Computed values

Compound, Symmetry, System, Theory, Remark, Result
Mn in place of one Mo atom 0.7 Å below the stepped Mo(321) surface, -, -, rev-vdW-DF2, "this method missed its lab check on pure metals; reference state: its moment differs between functionals, so its structure may too", segregation energy E_seg with respect to the same type of site at a depth of 4.0 Å (negative if this site is favoured) -0.41 eV
Ir, #225, substitutional Si on the Ir site at the maximum of the generalized stacking fault energy (GSFE) curve for 1/6[112̄] slip on the (111) plane, r²SCAN, not checked against measurements, segregation energy at the site closest to the fault plane (negative = bound) -0.178 eV; Δγ per 1% of sites (dilute random solution estimate) -13.4 mJ/m²
Ru, #225, W_Ru at the (111) CTB, RPBE on r²SCAN geometries, not checked against measurements; the reference site may not be converged, segregation energy at the site closest to the fault plane (negative = bound) -0.038 eV; segregation energy at the lowest-energy site near the fault (negative = bound) -0.040 eV
single Hf_Si defect in the first atomic layer of Co/Si-terminated CoSi(100), -, -, BEEF-vdW on rescaled rev-vdW-DF2 geometries, the same calculation in rev-vdW-DF2 missed its lab check on pure metals, segregation energy E_seg with respect to the same type of site at a depth of 4.4 Å (negative if this site is favoured) -0.86 eV
GaN, F-43m, "Sb on N's site at the intrinsic stacking fault on (111), charge 0", PBEsol on r²SCAN geometries, not checked against measurements, segregation energy at the site closest to the fault plane (negative = bound) 0.097 eV; segregation energy at the lowest-energy site near the fault (negative = bound) -0.025 eV
"Cu_Sc in ScSi(010) (Sc-terminated, top-plane site)", -, axes c < a < b, rev-vdW-DF2, "this method missed its lab check on pure metals; reference state: run without spin, though it may be magnetic", segregation energy E_seg with respect to the same type of site at a depth of 4.8 Å (negative if this site is favoured) -0.84 eV
Si, #227, "Ti_Si at the (111) extrinsic stacking fault, defect charge of 0", PBEsol on rescaled r²SCAN geometries (VASP), not checked against measurements, segregation energy at the site closest to the fault plane (negative = bound) -0.027 eV; segregation energy at the lowest-energy site near the fault (negative = bound) -0.029 eV
CSi, #186, "interstitial Cu at the (4,2) single Shockley stacking fault on the (0001) plane, 6H, Zhdanov sequence towards the Si face, q = +1", PBEsol on r²SCAN geometries, not checked against measurements, "ΔE_seg (most stable site in or adjacent to the polar fault vs. the side where the guest is lower in energy, < 0 if bound) -0.004 eV"
Ge, #194, "substitutional As on the Ge site at the I3 (T2) (0001) stacking fault, defect charge of +1", PBEsol on rescaled r²SCAN geometries (VASP), not checked against measurements, segregation energy at the site closest to the fault plane (negative = bound) -0.003 eV
gallium antimonide GaSb, #216, "substitutional C on the Sb site at the (111) intrinsic stacking fault, defect charge of -1", HSE06 on r²SCAN geometries, not checked against measurements, "dopant segregation energy at the site closest to the fault plane, taken from the side of the polar fault with the lower dopant energy, negative values meaning segregation is favored 0.069 eV; minimum segregation energy over sites near the planar fault, for the side of the polar fault on which the defect has the lower energy, negative if bound to the fault 0.025 eV"
In in place of one Si atom 0.6 Å below the Ni-terminated δ-Ni2Si(100) surface, -, "axes b < a < c, In relaxes off the site", r²SCAN+rVV10 on rescaled rev-vdW-DF2 geometries, "the same calculation in rev-vdW-DF2 missed its lab check on pure metals; run without spin, though it may be magnetic", segregation energy E_seg with respect to the same type of site at a depth of 3.5 Å (negative if this site is favoured) -1.06 eV
Cu, #225, interstitial boron at a coherent (111) twin boundary, RPBE on r²SCAN geometries, not checked against measurements, segregation energy at the lowest-energy site in the fault (negative = bound) -0.057 eV
"N_Ir in IrSi(011) (Si-terminated, site depth 0.8 Å)", -, "b < a < c setting, N relaxes off-site", RPBE on rescaled rev-vdW-DF2 geometries, "the same calculation in rev-vdW-DF2 missed its lab check on pure metals; run without spin, though it may be magnetic; reference state: a whole plane shifted sideways, so it may depend on the slab's size", segregation energy E_seg with respect to the same type of site at a depth of 3.5 Å (negative if this site is favoured) -0.09 eV
Ag, #225, substitutional Au on the Ag site at the (111) intrinsic stacking fault, PBEsol on rescaled r²SCAN geometries (VASP), not checked against measurements, segregation energy at the site closest to the fault plane (negative = bound) 0.004 eV; segregation energy at the lowest-energy site near the fault (negative = bound) -0.001 eV
tungsten silicide WSi₂, #139, "Pt substituting for W at the (110) stacking fault, one half-crystal displaced by 1/4[11̄1] relative to the other", RPBE on r²SCAN geometries, not checked against measurements, segregation energy at the site closest to the fault plane (negative = bound) 0.312 eV; segregation energy at the lowest-energy site near the fault (negative = bound) -0.332 eV
Rh, #225, vanadium on the rhodium sublattice at the γus configuration for (111) slip by 1/6[112̄], r²SCAN, not checked against measurements, segregation energy at the site closest to the fault plane (negative = bound) 0.075 eV; segregation energy at the lowest-energy site near the fault (negative = bound) -0.130 eV; Δγ per 1% of sites (dilute random solution estimate) -2.7 mJ/m²
intermetallic Al₃Sc, #221, "copper on a scandium site at an antiphase domain boundary lying on (111), one half-crystal displaced by 1/2[11̄0] relative to the other", RPBE on rescaled r²SCAN geometries (VASP), not checked against measurements; the reference site may not be converged; a lower structure may be missing, segregation energy at the site closest to the fault plane (negative = bound) -0.565 eV
indium arsenide InAs, #216, "As vacancy at an intrinsic stacking fault on the (111) plane, defect charge of +1", HSE06 on r²SCAN geometries (VASP), not checked against measurements; uncertain by about 0.005 eV from the potential step across the fault, "dopant segregation energy at the site closest to the fault plane, taken from the side of the polar fault with the lower dopant energy, negative values meaning segregation is favored -0.022 eV; minimum segregation energy over sites near the planar fault, for the side of the polar fault on which the defect has the lower energy, negative if bound to the fault -0.026 eV"
intermetallic NiAl, #221, "niobium on a nickel site at an antiphase domain boundary lying on (110), displacement vector 1/2[11̄1], after lateral displacement from the ideal structure", r²SCAN, not checked against measurements, segregation energy at the site closest to the fault plane (negative = bound) -0.594 eV
indium nitride InN, #186, "Zr_In at the inversion domain boundary with the IDB* structure on the (101̄0) plane, defect charge of +1", PBEsol on r²SCAN geometries, not checked against measurements, segregation energy at the site closest to the fault plane (negative = bound) -0.004 eV; segregation energy at the lowest-energy site near the fault (negative = bound) -0.125 eV
zinc oxide ZnO, #186, "Ga substituting for Zn at the I2 intrinsic stacking fault on (0001), defect charge of +1", PBEsol on r²SCAN geometries, not checked against measurements, "dopant segregation energy at the site closest to the fault plane, taken from the side of the polar fault with the lower dopant energy, negative values meaning segregation is favored 0.119 eV; minimum segregation energy over sites near the planar fault, for the side of the polar fault on which the defect has the lower energy, negative if bound to the fault 0.008 eV"
aluminum nitride AlN, #186, "S substituting for N at the I1 intrinsic stacking fault on (0001), defect charge of +1", HSE06 on r²SCAN geometries, not checked against measurements, "dopant segregation energy at the site closest to the fault plane, taken from the side of the polar fault with the lower dopant energy, negative values meaning segregation is favored 0.007 eV; minimum segregation energy over sites near the planar fault, for the side of the polar fault on which the defect has the lower energy, negative if bound to the fault -0.031 eV"
Au, Fm-3m, Os on Au's site at the coherent twin boundary on (111), RPBE on r²SCAN geometries, not checked against measurements; this method finds another magnetic state, segregation energy at the site closest to the fault plane (negative = bound) 0.065 eV; segregation energy at the lowest-energy site near the fault (negative = bound) 0.056 eV
W, #229, substitutional Sn on the W site at the maximum of the generalized stacking fault energy (GSFE) curve for 1/2[111̄] slip on the (112) plane, RPBE on r²SCAN geometries, not checked against measurements, segregation energy at the site closest to the fault plane (negative = bound) -1.066 eV
gallium arsenide GaAs, #216, "Be_Ga at the (111) CTB, rotation twin, q = -1", r²SCAN (VASP), not checked against measurements; uncertain by about 0.005 eV from the potential step across the fault, "dopant segregation energy at the site closest to the fault plane, taken from the side of the polar fault with the lower dopant energy, negative values meaning segregation is favored 0.030 eV; minimum segregation energy over sites near the planar fault, for the side of the polar fault on which the defect has the lower energy, negative if bound to the fault -0.001 eV"
zinc selenide ZnSe, #216, "Te_Se at the (111) CTB, rotation twin, q = 0", PBEsol on r²SCAN geometries, not checked against measurements, segregation energy at the site closest to the fault plane (negative = bound) -0.004 eV
aluminum arsenide AlAs, #216, "substitutional Si on the As site at the (111) intrinsic stacking fault, defect charge of -1", r²SCAN, not checked against measurements, "dopant segregation energy at the site closest to the fault plane, taken from the side of the polar fault with the lower dopant energy, negative values meaning segregation is favored 0.024 eV; minimum segregation energy over sites near the planar fault, for the side of the polar fault on which the defect has the lower energy, negative if bound to the fault -0.002 eV"
gallium phosphide GaP, #216, "interstitial hydrogen at a coherent (111) twin boundary, rotation twin, q = +1", HSE06 on r²SCAN geometries (VASP), not checked against measurements; uncertain by about 0.005 eV from the potential step across the fault, "minimum segregation energy over sites in the planar fault, for the side of the polar fault on which the defect has the lower energy, negative if bound to the fault -0.039 eV"
indium phosphide InP, #216, "substitutional C on the P site at the (111) intrinsic stacking fault, defect charge of -1", PBEsol on rescaled r²SCAN geometries (VASP), not checked against measurements; uncertain by about 0.005 eV from the potential step across the fault, "dopant segregation energy at the site closest to the fault plane, taken from the side of the polar fault with the lower dopant energy, negative values meaning segregation is favored 0.035 eV; minimum segregation energy over sites near the planar fault, for the side of the polar fault on which the defect has the lower energy, negative if bound to the fault 0.011 eV"
zinc telluride ZnTe, #216, "substitutional Sc on the Zn site at the (111) intrinsic stacking fault, defect charge of +1", r²SCAN, not checked against measurements, "dopant segregation energy at the site closest to the fault plane, taken from the side of the polar fault with the lower dopant energy, negative values meaning segregation is favored -0.055 eV"
Pt, #225, interstitial nitrogen at a coherent (111) twin boundary, RPBE on r²SCAN geometries, not checked against measurements, segregation energy at the lowest-energy site in the fault (negative = bound) -0.171 eV
titanium silicide TiSi₂, #70, "Sb substituting for Si at the (001) stacking fault, fault vector 1/4[110], cell axes ordered b < a < c", r²SCAN, not checked against measurements, segregation energy at the site closest to the fault plane (negative = bound) -0.155 eV